Calculated properties

- amorphous In-Ga-Zn-O (In:Ga:Zn = 4:1:1), In atom (neighbours O at 2.04, 2.07, 2.12, 2.17 and 2.18 Å; nearest metal Zn at 2.98 Å; 2.54 Å from the defect) at interstitial H (charge +1; as a hydroxyl; nearest metals Ga at 2.5 Å, In at 2.5 Å, In at 2.5 Å, Zn at 2.7 Å and In at 3.3 Å): LAK on r²SCAN geometries (remark: such values missed their lab check, which had only other elements; a learned potential made the glass) C_Q(¹¹⁵In) -79 MHz, asymmetry parameter η of the electric field gradient tensor 0.66
- AlF3* on Al/Ni-terminated NiAl(110): optB88-vdW//rev-vdW-DF2 (remark: the same calculation in rev-vdW-DF2 missed its lab check) ΔE_ads (negative for stable adsorption) -1.95 eV, formation energy E_f with respect to solid aluminum and gaseous HF and H2 -6.02 eV
- CsCl-type RuAl with a Σ3 (441)/(225)[1-10] asymmetric tilt grain boundary: RPBE (remark: not checked against measurements) W_sep 3.35 J/m^2
- gas-phase ion-pair formation e⁻ + RhCp(C2H4)(CO) → RhCp(CO)⁻ + C2H4⁺ + e⁻: B2GP-PLYP-D3(BJ)//ωB97X-D3(BJ) (remark: not checked against measurements) thermodynamic threshold energy at 0 K 10.83 eV